Simulation summary

formula, system, theory, remark, length of the new Si-F bond in the product [Å], length of the new O-C bond in the product [Å]
amorphous SiO2 with 4.1 OH per nm², "etch step (*O)3SiF + CH3F(g) → (*O)2SiF2 + *OCH3 (CH3F breaking the Si-O back bond), at the Si that starts bonded to F at 1.58, O at 1.60, O at 1.61 and O at 1.63 Å, whose 1.63 Å bond breaks, 1.45 nm² cell", r2SCAN+rVV10, "one patch of a glass that a learned potential made; one site of one small amorphous model; the reference surface relaxed to a lower form; the surface is metastable, as it has a lower form", 1.57, 1.43